First-principles data

Q: What does HSE06 on r²SCAN geometries give for an O atom (bonded to 2 In and 1 Ga; 3.56 Å from the defect) at interstitial H (charge -1; as H on metal; nearest metals Ga at 1.6 Å, Ga at 2.1 Å, Zn at 3.3 Å, In at 3.3 Å and Ga at 3.3 Å) in amorphous InGaZnO<sub>4</sub> (remark: such values missed their lab check; a learned potential made the glass; usually not the lowest form at this charge)?
A: The oxygen-17 quadrupolar coupling C_Q is 4.65 MHz.